- ordered Mg0.8Zn0.2O (I4/m, tetragonal), Br substituting for O: a hydrogen-like model (on r2SCAN's band mass) (remark: a hydrogen-like estimate) Br's donor level below the conduction-band bottom, by HSE06 0.04 eV, defect's deepest level by HSE06, from the nearer band edge 0.04 eV
- ScAl3Te6 (P-31c, trigonal), Br substituting for Te: the study of a defect in HSE06 (with r2SCAN+rVV10's lattice and size correction) Br's donor level below the conduction-band bottom, by HSE06 0.41 eV, defect's acceptor level by HSE06, above the valence-band top 1.93 eV, defect's deepest level by HSE06, from the nearer band edge 0.41 eV
- LaLuS3 (Pnma, orthorhombic), Br substituting for S: the study of a defect in HSE06 (with r2SCAN+rVV10's lattice and size correction) Br's donor level below the conduction-band bottom, by HSE06 0.27 eV, defect's deepest level by HSE06, from the nearer band edge 0.27 eV